Relaxed structures from a DFT study of the reaction H2* → 2 H* on Al-terminated Al3Ti(110) precovered with 8.6 I per nm²

They can include metastable forms and reference structures, such as a clean host or a free molecule. Learned potentials proposed many of the starting structures, and made any amorphous part.

A slab (Al66I12Ti18), relaxed in rev-vdW-DF2 with the first 48 atoms held:
96
Lattice="10.842 0 0 -2.7105 12.9145 0 0 0 25" pbc="T T F"
Al 1.355 2.152 6
Al 4.066 2.152 6
Al 6.776 2.152 6
Al 9.487 2.152 6
Al -1.355 6.457 6
Al 1.355 6.457 6
Al 4.066 6.457 6
Al 6.776 6.457 6
Al -1.355 10.762 6
Al 1.355 10.762 6
Al 4.066 10.762 6
Al 6.776 10.762 6
Al 0 0 7.355
Ti 2.711 0 7.355
Al 5.421 0 7.355
Ti 8.132 0 7.355
Ti 0 4.305 7.355
Al 2.71 4.305 7.355
Ti 5.421 4.305 7.355
Al 8.132 4.305 7.355
Al 0 8.61 7.355
Ti 2.711 8.61 7.355
Al 5.421 8.61 7.355
Ti 8.131 8.61 7.355
Al 1.355 2.152 8.71
Al 4.066 2.152 8.71
Al 6.776 2.152 8.71
Al 9.487 2.152 8.71
Al -1.355 6.457 8.71
Al 1.355 6.457 8.71
Al 4.066 6.457 8.71
Al 6.776 6.457 8.71
Al -1.355 10.762 8.71
Al 1.355 10.762 8.71
Al 4.066 10.762 8.71
Al 6.776 10.762 8.71
Ti 0 0 10.066
Al 2.711 0 10.066
Ti 5.421 0 10.066
Al 8.132 0 10.066
Al 0 4.305 10.066
Ti 2.71 4.305 10.066
Al 5.421 4.305 10.066
Ti 8.132 4.305 10.066
Ti 0 8.61 10.066
Al 2.711 8.61 10.066
Ti 5.421 8.61 10.066
Al 8.131 8.61 10.066
Al -1.344 6.434 11.348
Al 1.367 2.185 11.41
Al 4.088 2.19 11.365
Al 9.468 2.182 11.392
Al 1.328 6.45 11.361
Al 6.776 6.439 11.4
Al 4.045 6.459 11.413
Al -1.347 10.73 11.402
Al 1.353 10.76 11.394
Al 4.094 10.759 11.389
Al 6.775 2.184 11.514
Al 6.797 10.741 11.615
Ti 5.377 4.329 12.745
Al 0.015 8.584 12.738
Ti 2.701 0.005 12.827
Ti 8.137 0.059 12.774
Ti -0.032 4.307 12.785
Ti 2.709 8.621 12.818
Ti 8.161 8.551 12.78
Al 5.435 0.109 12.869
Al -0.007 0.174 12.887
Al 2.677 4.318 12.89
Al 8.102 4.312 12.86
Al 5.414 8.45 12.971
Al 9.396 6.498 13.928
Al 3.854 2.121 13.952
Al 1.448 6.545 13.964
Al 1.511 10.777 14.009
Al -1.657 10.932 13.965
Al 4.232 10.88 14.018
Al 9.372 2.198 14.127
Al 1.246 2.27 14.213
Al 4.073 6.334 14.212
Al 6.755 6.364 14.191
Al 6.687 11.882 14.931
Al 7.136 0.827 15.127
I 5.645 3.195 15.42
I 8.859 8.979 15.662
I 0.126 12.238 15.718
I -0.011 5.387 15.816
I 1.807 8.87 15.875
I 5.329 9.676 16.105
I 1.974 2.542 16.747
I 8.903 2.586 16.727
I 3.628 6.033 16.798
I 7.243 6.154 16.806
I 7.697 12.236 17.311
I 3.413 12.796 17.318
